With HSE, we obtain for a random solid solution of PdSSe (space group #61) a lowest direct bandgap E$_g$^dir at the computed k-points of 1.49 eV and a computed bowing parameter b of the energy gap of -0.33 eV.
Calculations on a random alloy of Zr0.926Te0.074Se2 (space group P-3m1) with HSE yield a lowest direct bandgap E$_g$^dir at the computed k-points of 1.95 eV and a computed bowing parameter b of the energy gap of -0.26 eV.